{"formula": "monoclinic zirconium dioxide", "case": "(Ti_Zr + O_i) complex, charge -1, spin 1/2, about C1 symmetry, nucleus: Zr with 7 O at 2.06 to 2.28 Å, 3.2 Å from the atom with the most spin", "xc": "PBEsol on HSE06 geometries", "remark": "this charge is never the stable one; the isotropic part lacks core polarization", "axial ⁹¹Zr hyperfine coupling b (A∥ = a + 2b) [MHz]": 0.21}